{"compound": "WSSe bilayer sliding from AbA BcB to AbA CaC stacking, lower layer Se-W-S and upper layer S-W-Se from the bottom", "system": "in-plane lattice strained +4% along both axes, site letters run upward, cations lowercase and anions uppercase", "method": "rev-vdW-DF2", "remark": "not checked against measurements; sensitive to the choice of valence shells", "EDW (shear wall, FK model) [eV/nm]": 0.912, "tensile-type domain boundary energy (Frenkel-Kontorova) [eV/nm]": 1.443, "tensile domain-wall width w from the Frenkel-Kontorova (FK) model [nm]": 5.55}